Simulation summary

vdW-DF-C09 gives trigonal Zr$_{3}$S$_{3}$Se$_{2}$Te (P3m1, No. 156) ((0001) plane strained biaxially by +1.6%, remaining dimensions unchanged) a density of states within about 0.2 eV of the Fermi level of 0.226 states/eV per atom.

mBEEF predicts that cubic YZnAl$_{4}$ (F$\bar{4}$3m, No. 216) (with the lattice vectors of YMgAl$_{4}$) has a density of states within about 0.2 eV of the Fermi level of 0.610 states/eV per atom.

r2SCAN predicts that Pb4HgSe5 (I4/mmm) has a density of states within about 0.2 eV of the Fermi level of 0.050 states/eV per atom.

BEEF-vdW gives hexagonal YCdAl (P6$_{3}$/mmc, No. 194) a density of states within about 0.2 eV of the Fermi level of 0.719 states/eV per atom.